Simulation summary

Formula  Case  Theory  Bond length from Cr to the ligand's alcohol O [Å]  Shortest bond length from Cr to the ligand's carboxyl O [Å]  Longest bond length from Cr to the ligand's carboxyl O [Å]  Bond length from Cr to hydroxide [Å]  Shortest bond length from Cr to water [Å]  Longest bond length from Cr to water [Å]
aqueous [Cr(C₆H₅O₇)(OH)(H₂O)₂]⁻ ion  octahedral, quartet, ligand bound by 1 alcohol O and 2 carboxyl O, protonated at carboxyl O; ligand, in any protonation state: citrate  B3LYP-D4/C-PCM with no outer waters  1.918  1.976  2.008  1.906  2.083  2.094